DFT results

| Compound | Case | Theory | Remark | q_Zn (IAO, ground state) [e] |
|---|---|---|---|---|
| bilayer of a-HfO2 on top of a-InGaZn4O7 | Zn atom (bonded to 4 O at 1.95 to 2.06 Å; 2.6 Å from the defect's centre; 1.8 Å into the amorphous InGaZn4O7 from the interface) at an O vacancy (charge +2; 0.6 Å into the amorphous InGaZn4O7 from the interface) in a stack | hybrid DFT (HSE06) | one small model of the interface; includes a wider rearrangement of the stack | 1.49 |